First-principles data

## tetragonal Mn4Pt4Ni5 [I4/m]
PET-OMat-S (machine-learned potential) results
remark: not the ground state
incompressibility: 157 GPa

## orthorhombic SrPd4Si [Pmma], neutral Si vacancy, simulation box of 24 atoms
DFT (PBEsol) results
D(E) averaged from about 0.4 eV below to about 0.4 eV above E_F: 0.455 states/eV per atom

## monoclinic La4Co2Zn2Cd [P2/m]
MACE-MPA-0 (machine-learned potential) results
θ_D from the mean sound velocity: 201.8 K

## Ni6AlTe2 [Cm], neutral Te interstitial, 36-atom cell
r2SCAN meta-GGA results
largest host-atom relaxation distance: 3.159 angstrom

## rhombohedral Pt3Sn4 [R-3m], neutral Sn vacancy (6-fold site), 28-atom simulation cell, Sn-rich chemical potentials
HSE06 hybrid DFT results
remark: doubtful: it includes the strain energy of another functional's geometry
E_f: 2.52 eV

## monoclinic Si6GeSn5 [Cm], Bi at the Sn position (site 3 of 5), 1 out of 15
DFT-LDA results
D(E) averaged from about 0.4 eV below to about 0.4 eV above E_F: 0.175 states/eV per atom

## monoclinic LuScV3O8 [Cm]
DFT (PBEsol) results
magnetic moment per atom: 0.38 μ_B/atom

## hexagonal ScAgGa [P-6m2]
SOGGA results
D(E) averaged from about 0.4 eV below to about 0.4 eV above E_F: 0.652 states/eV per atom

## Sr2OBr2 [Ibam]
r2SCAN meta-GGA results
lattice constant a: 7.160 angstrom
b lattice parameter: 12.12 angstrom
unit cell dimension c: 6.342 angstrom

## rhombohedral Ga2AlB2As5 [R3m]
PET-OMAD-S (machine-learned potential) results
remark: without LO-TO splitting
highest Γ-point phonon frequency: 642 cm-1

## tetragonal RbCl2(100) surface [I4/mmm], 4.5 Å thick film
SevenNet-l3i5+D3(BJ) (machine-learned potential) results
surface energy σ: 0.24 J/m²

## monoclinic Pb8S5SeTe2 [P2/m], neutral antisite Se on the Pb sublattice (next to 4 S and 2 Te), 32-atom simulation cell, with respect to the elemental phases
r²SCAN+rVV10 results
E_f: 2.07 eV

## rhombohedral Sr7CaRu4Ga4 [R3m]
r²SCAN+D3(BJ)-ATM results
remark: doubtful: it includes the strain energy of another functional's geometry
mixing energy relative to Sr2RuGa and Ca2RuGa in the R3m structure: 0.910 meV per atom

## tetragonal Y3ScAg2(101) surface [P4/mmm], 13.6 Å thick film
r2SCAN meta-GGA results
D(E) averaged from about 0.2 eV below to about 0.2 eV above E_F: 1.079 states/eV per atom

## Ti5Rh4Pt [P4/mmm]
r2SCAN meta-GGA results
mean atomic volume: 14.9 Å³ per atom

## cubic VPdNi4 [F-43m], Au at the Pd position, 1 out of 4
HSE06 hybrid DFT results
D(E) averaged from about 0.4 eV below to about 0.4 eV above E_F: 0.580 states/eV per atom

## trigonal NbMoSeTe3 [P3m1]
r2SCAN meta-GGA results
D(E) averaged from about 0.4 eV below to about 0.4 eV above E_F: 0.337 states/eV per atom
electron spin polarization in an energy window around E_F: -20.95 %
largest local magnetic moment (spin contribution): 0.581 Bohr magnetons

## trigonal ThPbBr6 [P-31c]
DFT (PBEsol) results
formation energy from the elements: -1.54 eV per atom

## monoclinic GaAl2PAs2 [C2/m]
r2SCAN meta-GGA results
mean atomic volume: 17.7 Å³ per atom

## monoclinic Be2HgZnSe4(010) surface [Cm], 3.9 Å thick film
CHGNet 0.3.0 (machine-learned potential) results
surface energy σ: 0.17 J/m²

## rhombohedral ZnTe [R-3m]
GLLB-SC results
m_e*: 0.14 m_0
measured: ZnTe (F-43m): electron mass 0.124 m_e (conduction band edge)

## CaAuAs [P-6m2]
HSE06 hybrid DFT results
calculated bandgap: 0.00 eV

## monoclinic ordered Mg0.5Hg0.5Se [P21/m], Ag at the Hg position, 1 out of 8
r2SCAN meta-GGA results
lattice constant a: 3.988 angstrom
b lattice parameter: 6.878 angstrom
unit cell dimension c: 7.176 angstrom
average distance from the dopant site to its 3 nearest neighbors: 2.544 angstrom
atomic volume change ΔΩ/Ω_0: -0.560 %

## tetragonal BaMgIn3 [I4mm], neutral C in an interstitial position, 25-atom simulation cell, with respect to the elemental phases
r2SCAN meta-GGA results
E_f: 2.76 eV